Simulation summary

[r2SCAN] ordered Ta₁.₂₅Nb₀.₇₅C [No. 8], W dopant on a Nb site (site 1 of 3), 11.1% W doping: density of states within about 0.4 eV of the Fermi level = 0.291 states/eV per atom
[r2SCAN+D3(BJ)-ATM] Sc₄Mg₅Ca [No. 123], neutral Ca-on-Mg antisite (site 3 of 3), simulation box of 40 atoms: density of states within about 0.4 eV of the Fermi level = 0.971 states/eV per atom
[optB88-vdW] La4RhPtTe2 [P2/m], neutral La vacancy (next to 2 Pt, 1 Rh and 3 Te), 32-atom cell, from the pure elements (remark: doubtful: it includes the strain energy of another functional's geometry): defect formation energy = 3.4 eV
[r2SCAN+SOC] Pt₂Ta [No. 71]: density of states within about 0.2 eV of the Fermi level = 0.510 states/eV per atom, mean Fermi velocity = 6.009 10⁵ m/s
[PBEsol] Ir₂TbGe₂ [No. 129], (100) surface, thickness t = 6.3 Å: density of states within about 0.2 eV of the Fermi level = 1.783 states/eV per atom, spin polarisation near the Fermi level = -72.93 %, largest spin moment on one atom = 5.843 μB
[PBEsol] Co₂MgB₂ [No. 139], (100) surface, thickness t = 5.1 Å: density of states within about 0.2 eV of the Fermi level = 0.503 states/eV per atom
[HSE06] Ni₅Ir₄ [No. 139], (110) surface, thickness t = 16.5 Å: theoretical band gap = 0.0 eV
[r2SCAN+D3(BJ)-ATM] TiInAgS₃ [No. 63], (010) surface, thickness t = 15.1 Å (remark: doubtful: the k-mesh, or the interpolation on it, may be too coarse): surface energy = 0.6 J/m²